Formula, Space group, Case, Functional, ΔHf [eV/atom]
U2Pt, Pnma, -, r²SCAN, -0.45
Ti4Ga3, P6/mmm, -, r²SCAN, -0.48
CuPd2Cl6, P21/c, -, r²SCAN+rVV10, -0.72
PdF4 (palladium tetrafluoride), Cmce, treated as non-magnetic, r²SCAN, -1.28